Calculated properties

RPBE//rev-vdW-DF2 gives Hf(HCl)(NH2)CpCl adsorbed on Hf/N-terminated HfN(100) (remark: the same calculation in rev-vdW-DF2 missed its lab check; some starts fell apart, so it may be short-lived) a ΔE_f (vs. Hf(s), CH4(g), HCl(g), NH3(g), H2(g)) of 3.53 eV. r²SCAN with HSE06 band edges predicts that the point defect Re_{Zn} in MgZn3Se4 (space group P-43m, no. 215) (ordered alloy, Re and Zn chemical potentials of 0 and 0 eV, respectively, referenced to the pure elements) (remark: not checked against measurements) has a formation energy at the VBM for charge state +2 of 2.33 eV, a formation energy at the VBM for charge state +1 of 3.15 eV, a formation energy at the VBM for charge state -1 of 7.46 eV, a formation energy at the VBM for charge state -2 of 10.70 eV and a formation energy ΔE_f with the Fermi level at the center of the bandgap of 4.47 eV.